| formula | symmetry | system | measured | functional | remark | bulk modulus B [GPa] |
|---|---|---|---|---|---|---|
| Pd2AuSn | P4/mmm | - | - | PET-OMat-S (machine-learned potential) | - | 134 |
| Ta$_7$Pd$_6$ | R-3m, rhombohedral | lattice parameters set to Ta$_7$Ni$_6$ values | - | r2SCAN | - | 418 |
| VCuSn$_2$ | P4/mmm, tetragonal | - | - | optB88-vdW | not the ground state; doubtful | 98 |
| Sr$_2$MgSO$_6$ | Fm-3m, cubic | - | - | SevenNet-0 (machine-learned potential) | - | 148 |
| CoPd$_7$ | Fm-3m, cubic | - | - | PBEsol | - | 204 |
| V$_2$RhNi | P4/mmm, tetragonal | - | - | PBEsol | - | 238 |
| B1 zinc telluride | - | - | ZnTe (cubic ZnS type, F-43m): bulk modulus 51 GPa (mean cation polyhedral modulus, equals crystal's by symmetry) | r2SCAN | - | 62 |
| Cs$_2$MgI$_4$ | P2$_1$/m, monoclinic | - | - | PET-MAD-S 1.6+D3(BJ) (machine-learned potential) | - | 9 |